Simulation summary

Q: What does r2SCAN ΔSCF on r2SCAN+rVV10 geometries give for a surface Cu atom (bonded to 9 Cu, and to Ga of the adsorbate; level with the adsorbate-free surface's top heavy atom; one of 2 alike) beside reacted GaI3 (split into GaI (on Cu) and 2 × I (on Cu)) on adsorbate-free Cu(111) (surface coverage 1.14 nm⁻²) (remark: its lab check passed, but had no case like this; other products may be lower)?
A: The core-level Cu 2p3/2 binding energy (from the Fermi level, calibrated to one measured line) is 932.94 eV, the core-level Cu 2p3/2 binding-energy shift (relative to the substrate's own line) is 0.14 eV, the initial-state part of the Cu 2p3/2 shift (relative to the substrate's own line) is 0.10 eV and the final-state (screening) part of the Cu 2p3/2 shift (relative to the substrate's own line) is 0.04 eV.